DFT-r2SCAN gives Zr6IrIn2 [P-62m] a V<sub>zz</sub> at the In nucleus of 17.6 ×10²¹ V/m², an EFG asymmetry parameter η at the In site of 0.00, an absolute value of eQV_zz/h at the indium nucleus of 328 MHz and a frequency of the uppermost In NQR line of 54.7 MHz.
r2SCAN+rVV10 predicts that monoclinic Rb<sub>2</sub>RaO<sub>2</sub> [P2<sub>1</sub>/c] has a V<sub>zz</sub> at the Ra nucleus of 40.7 ×10²¹ V/m² and an EFG asymmetry parameter η at the Ra site of 0.48.
DFT-r2SCAN gives trigonal PbCrPaO<sub>6</sub> [P312] a V<sub>zz</sub> at the O nucleus of -6.83 ×10²¹ V/m², an EFG asymmetry parameter η at the O site of 0.68, an absolute value of eQV_zz/h at the oxygen nucleus of 4.23 MHz and a frequency of the uppermost O NQR line of 1.18 MHz.
r2SCAN+rVV10 predicts that rhombohedral Ba<sub>2</sub>BiCl [R-3m] has a V<sub>zz</sub> at the Ba nucleus of 6.90 ×10²¹ V/m², an EFG asymmetry parameter η at the Ba site of 0.00, an absolute value of eQV_zz/h at the barium nucleus of 39.4 MHz, a frequency of the uppermost Ba NQR line of 19.7 MHz, a V<sub>zz</sub> at the Bi nucleus of 17.6 ×10²¹ V/m² and an EFG asymmetry parameter η at the Bi site of 0.00.
DFT-r2SCAN predicts that Cu13Si2 [P-1] has a V<sub>zz</sub> at the Si nucleus of 1.28 ×10²¹ V/m² and an EFG asymmetry parameter η at the Si site of 0.47.
DFT-r2SCAN predicts that orthorhombic Mg<sub>2</sub>Ag<sub>3</sub>Ga<sub>3</sub> [Pmmm] has a V<sub>zz</sub> at the Mg nucleus of -0.20 ×10²¹ V/m², an EFG asymmetry parameter η at the Mg site of 0.46, an absolute value of eQV_zz/h at the magnesium nucleus of 0.943 MHz and a frequency of the uppermost Mg NQR line of 0.273 MHz.
r2SCAN+U+rVV10 predicts that orthorhombic potassium tetrachloridoferrate(III) [Pnna] has a V<sub>zz</sub> at the K nucleus of -0.33 ×10²¹ V/m², an EFG asymmetry parameter η at the K site of 0.63, an absolute value of eQV_zz/h at the potassium nucleus of 0.475 MHz, a frequency of the uppermost K NQR line of 0.253 MHz, a V<sub>zz</sub> at the Fe nucleus of -1.69 ×10²¹ V/m² and an EFG asymmetry parameter η at the Fe site of 0.15.
DFT-r2SCAN gives Sc2MnZnC [P4/mmm] a V<sub>zz</sub> at the C nucleus of -0.46 ×10²¹ V/m² and an EFG asymmetry parameter η at the C site of 0.00.
r2SCAN+rVV10 predicts that orthorhombic CoHfTe<sub>2</sub> [Cmce] has a V<sub>zz</sub> at the Co nucleus of 6.20 ×10²¹ V/m², an EFG asymmetry parameter η at the Co site of 0.61, an absolute value of eQV_zz/h at the cobalt nucleus of 62.9 MHz, a frequency of the uppermost Co NQR line of 13.0 MHz, a V<sub>zz</sub> at the Hf nucleus of 24.0 ×10²¹ V/m² and an EFG asymmetry parameter η at the Hf site of 0.25.
r2SCAN+U predicts that Ce(HCO2)3 [R3m] has a V<sub>zz</sub> at the H nucleus of 2.40 ×10²¹ V/m², an EFG asymmetry parameter η at the H site of 0.06, an absolute value of eQV_zz/h at the hydrogen nucleus of 0.166 MHz, a frequency of the uppermost H NQR line of 0.127 MHz, a V<sub>zz</sub> at the C nucleus of 4.44 ×10²¹ V/m² and an EFG asymmetry parameter η at the C site of 0.60.
DFT-r2SCAN predicts that tetragonal YbFe<sub>4</sub>Al<sub>8</sub> [I4/mmm] has a V<sub>zz</sub> at the Fe nucleus of -2.36 ×10²¹ V/m² and an EFG asymmetry parameter η at the Fe site of 0.39.
r2SCAN+rVV10 gives monoclinic CsNbS<sub>4</sub> [C2/c] a V<sub>zz</sub> at the Cs nucleus of -3.41 ×10²¹ V/m², an EFG asymmetry parameter η at the Cs site of 0.51, an absolute value of eQV_zz/h at the cesium nucleus of 0.283 MHz, a frequency of the uppermost Cs NQR line of 0.059 MHz, a V<sub>zz</sub> at the Nb nucleus of -3.79 ×10²¹ V/m² and an EFG asymmetry parameter η at the Nb site of 0.82.
r2SCAN+U gives monoclinic CsMn<sub>4</sub>O<sub>8</sub> [C2/m] a V<sub>zz</sub> at the Cs nucleus of -18.1 ×10²¹ V/m², an EFG asymmetry parameter η at the Cs site of 0.03, an absolute value of eQV_zz/h at the cesium nucleus of 1.50 MHz and a frequency of the uppermost Cs NQR line of 0.321 MHz.
r2SCAN+rVV10 gives monoclinic Cs<sub>2</sub>NaTlCl<sub>4</sub> [P2/m] a V<sub>zz</sub> at the Na nucleus of 0.36 ×10²¹ V/m², an EFG asymmetry parameter η at the Na site of 0.35, an absolute value of eQV_zz/h at the sodium nucleus of 0.915 MHz, a frequency of the uppermost Na NQR line of 0.467 MHz, a V<sub>zz</sub> at the Tl nucleus of 5.41 ×10²¹ V/m² and an EFG asymmetry parameter η at the Tl site of 0.78.
r2SCAN+U+rVV10 gives humboldtine (FeC<sub>2</sub>O<sub>4</sub>·2H<sub>2</sub>O) a V<sub>zz</sub> at the Fe nucleus of 17.5 ×10²¹ V/m², an EFG asymmetry parameter η at the Fe site of 0.27, a V<sub>zz</sub> at the C nucleus of 3.56 ×10²¹ V/m² and an EFG asymmetry parameter η at the C site of 0.30.
DFT-r2SCAN gives tetragonal Pd<sub>9</sub>AuSb<sub>2</sub> [P4/mmm] a V<sub>zz</sub> at the Sb nucleus of -2.85 ×10²¹ V/m², an EFG asymmetry parameter η at the Sb site of 0.00, an absolute value of eQV_zz/h at the antimony nucleus of 37.4 MHz and a frequency of the uppermost Sb NQR line of 11.2 MHz.
DFT-r2SCAN gives Tm(HCO2)3 [R3m] a V<sub>zz</sub> at the H nucleus of 2.38 ×10²¹ V/m², an EFG asymmetry parameter η at the H site of 0.06, an absolute value of eQV_zz/h at the hydrogen nucleus of 0.164 MHz, a frequency of the uppermost H NQR line of 0.126 MHz, a V<sub>zz</sub> at the C nucleus of 4.55 ×10²¹ V/m² and an EFG asymmetry parameter η at the C site of 0.68.
r2SCAN+U predicts that mawbyite (PbFe<sub>2</sub>(AsO<sub>4</sub>)<sub>2</sub>(OH)<sub>2</sub>) has a V<sub>zz</sub> at the Pb nucleus of -12.3 ×10²¹ V/m², an EFG asymmetry parameter η at the Pb site of 0.30, a V<sub>zz</sub> at the Fe nucleus of -8.78 ×10²¹ V/m², an EFG asymmetry parameter η at the Fe site of 0.78, a V<sub>zz</sub> at the H nucleus of 3.53 ×10²¹ V/m² and an EFG asymmetry parameter η at the H site of 0.06.
DFT-r2SCAN predicts that hexagonal barium titanium trisulfide [P6<sub>3</sub>/mmc] has a V<sub>zz</sub> at the Ba nucleus of 5.64 ×10²¹ V/m², an EFG asymmetry parameter η at the Ba site of 0.00, an absolute value of eQV_zz/h at the barium nucleus of 32.2 MHz, a frequency of the uppermost Ba NQR line of 16.1 MHz, a V<sub>zz</sub> at the Ti nucleus of -2.20 ×10²¹ V/m² and an EFG asymmetry parameter η at the Ti site of 0.00.
DFT-r2SCAN gives rhombohedral Ca<sub>2</sub>LaNbO<sub>6</sub> [R3] a V<sub>zz</sub> at the La nucleus of 12.7 ×10²¹ V/m², an EFG asymmetry parameter η at the La site of 0.00, an absolute value of eQV_zz/h at the lanthanum nucleus of 63.4 MHz, a frequency of the uppermost La NQR line of 13.6 MHz, a V<sub>zz</sub> at the Nb nucleus of 3.02 ×10²¹ V/m² and an EFG asymmetry parameter η at the Nb site of 0.00.
DFT-r2SCAN gives BiPd6O8 [Fm-3m] a V<sub>zz</sub> at the Bi nucleus of 0.00 ×10²¹ V/m², a V<sub>zz</sub> at the O nucleus of -6.41 ×10²¹ V/m², an EFG asymmetry parameter η at the O site of 0.00, an absolute value of eQV_zz/h at the oxygen nucleus of 3.97 MHz and a frequency of the uppermost O NQR line of 1.19 MHz.
DFT-r2SCAN predicts that monoclinic CuPt<sub>2</sub>S<sub>4</sub> [P2/m] has a V<sub>zz</sub> at the Cu nucleus of -1.63 ×10²¹ V/m², an EFG asymmetry parameter η at the Cu site of 0.88, an absolute value of eQV_zz/h at the copper nucleus of 8.69 MHz and a frequency of the uppermost Cu NQR line of 4.88 MHz.
DFT-r2SCAN predicts that monoclinic La<sub>2</sub>CuZn<sub>2</sub> [C2/m] has a V<sub>zz</sub> at the Cu nucleus of 4.90 ×10²¹ V/m², an EFG asymmetry parameter η at the Cu site of 0.11, an absolute value of eQV_zz/h at the copper nucleus of 26.1 MHz and a frequency of the uppermost Cu NQR line of 13.1 MHz.
DFT-r2SCAN gives monoclinic Sc<sub>6</sub>CP<sub>2</sub> [P2<sub>1</sub>/c] a V<sub>zz</sub> at the C nucleus of -0.51 ×10²¹ V/m², an EFG asymmetry parameter η at the C site of 0.62, a V<sub>zz</sub> at the P nucleus of -2.48 ×10²¹ V/m² and an EFG asymmetry parameter η at the P site of 0.30.